DFT results

| formula | symmetry | case | functional | calculated max. energy gap near E_F [eV] | calculated energy gap between occupied and unoccupied states [eV] |
|---|---|---|---|---|---|
| LiTlSSe | C2, No. 5 | tellurium at the sulfur position, 1-in-10 replacement | HSE06 | 1.672 | 1.672 |